H adatom layer on the (111) face of platinum, simulation cell of 1.29 nm² in the surface plane | harmonic free energies on r²SCAN+rVV10//rev-vdW-DF2 (remark: rough, and ignores reactions) | equilibrium coverage (200 °C, under 10 Pa of H2) 9.3 per nm² | equilibrium coverage (300 °C, under 10 Pa of H2) 2.3 per nm² | equilibrium coverage (400 °C, under 10 Pa of H2) 0.0 per nm²